Task: estimate the HSE06 result for chalcopyrite lithium indium telluride.
Answer: formation energy -0.77 eV/atom

Task: estimate the r2SCAN result for monoclinic RuBa3O6 in P21/c.
Answer: formation energy -2.27 eV/atom

Q: What does r2SCAN+U give for tetragonal bismuth ferrite?
A: The formation energy is -1.52 eV/atom.

Task: estimate the vdW-DF-cx result for trigonal SiAs4Te7 in P-3m1.
Answer: formation energy 0.01 eV/atom

Q: What does HSE06 give for orthorhombic Pt2CoK2S4 in Fmmm?
A: The formation energy is -0.87 eV/atom.

Task: estimate the r2SCAN result for orthorhombic PbNi2Si in Pbcm.
Answer: formation energy -0.15 eV/atom

Q: What does HSE06+D3 give for orthorhombic AuCsTe in Pmma?
A: The formation energy is -0.71 eV/atom.

Q: What does HSE06+D3 give for monoclinic Na3BP2 in P21/c?
A: The formation energy is -0.38 eV/atom.